SrWO4(001) [I41/a] covered by CaSnO3(010) [Pnma]
functional: r²SCAN+rVV10 with HSE06 band edges
band offset VBM(film) − VBM(substrate): 1.29 eV
band offset CBM(film) − CBM(substrate): -0.45 eV